Simulation summary

ZrHf₃C₃N (Pmmm) by revPBE => density of states within about 0.2 eV of the Fermi level 0.178 states/eV per atom